Computed values

[PBEsol] TiSi2 (space group Fddd), randomly placed Ar atoms on Si sites, 6.2 per 100 lattice sites, or 9% of the Si sites (remark: many defects may have changed form on relaxing): DOS at EF = 0.44 states/(eV atom)
[harmonic transition-state theory on rev-vdW-DF2] elementary step SiH2I2* → SiHI2* + H* on CoSi(100) (Co/Si termination) precovered with 1.9 cyclopentadienyl (Cp) per nm², surface cell area 1.56 nm² (remark: this method missed its lab check on clean surfaces' barriers; it may split as it lands): log₁₀ of the forward rate constant kf (s⁻¹) at 200 °C = 9.5, log₁₀ of the forward rate constant kf (s⁻¹) at 300 °C = 10.2, log₁₀ of the forward rate constant kf (s⁻¹) at 400 °C = 10.7
[r²SCAN] W(110)/monoclinic HfO2(010)/W(110) stack, W atom (bonded to 1 O at 2.31 Å and 10 W at 2.58 to 3.25 Å; bonded to the added O; 2.2 Å into the electrode from the electrode's outer plane) at interstitial O (2.5 Å into the electrode from the electrode's outer plane) in a stack (remark: one small model of the interface): net atomic charge of W from Bader analysis of the ground state = 0.16 e
[r2SCAN+rVV10] GaF3(01-12) at its fivefold site, ligand transfer F* + SiCl(CH3)3 → Cl* + SiF(CH3)3, which hands Cl to a top Ga atom (originally bonded to 5 F), 2.01 nm² cell: transition-state Bader charge of the reacting Ga atom = 2.15 e, transition-state Bader charge of the reacting F atom = -0.79 e, transition-state Bader charge of the reacting Si atom = 2.88 e, transition-state Bader charge of the reacting Cl atom = -0.60 e
[rev-vdW-DF2] atomic S on the Mo/Si-terminated tetragonal MoSi2(110) surface, S at its most stable site, 1.9 atoms/nm²: ν_min(S) (lowest of 3 modes, fixed host) = 91 cm^-1, middle of the three vibrational frequencies of S (host atoms fixed) = 203 cm^-1, highest of three vibrational eigenfrequencies with only the S atom free to move = 330 cm^-1
[PBEsol ΔSCF on r2SCAN geometries] c-Si, nearest-neighbor Se_Si–Pt_Si pair, charge +2, atom: Si with 3 Si at 2.33 to 2.35 Å and 1 Se at 2.46 Å, 2.5 Å from the defect (remark: such values missed their lab check; one k-point can split like atoms by about 0.3 eV; the frozen core may make Si's shifts 10 to 20% too large; less sure, as charge may have moved towards the hole): Si 2p core-level shift relative to the perfect crystal = 1.14 eV
[PBEsol on r2SCAN geometries] single interstitial W atom in a-Ga2O3, net charge +5, mean of the cells (remark: not checked against measurements; a learned potential made the glass; charge or spin leaves the guest in some cells; a saddle is unconfirmed; a lower path may be missing; an electronic state is unsure): ΔE‡ for 10 Å migration from the lowest-energy site = 6.66 eV
[r²SCAN] interstitial molecular N2 in amorphous InGaZnO4 quenched at 270 K/ps, charge 0, as an N2 molecule, with N bonded to no metal, and N bonded to In at 2.52 Å (remark: a learned potential made the glass): bond distance R_N–N = 1.095 Å, highest local vibrational mode frequency of the defect (harmonic, frozen host) = 2376 cm^-1, average Bader charge of those N atoms = -0.05 e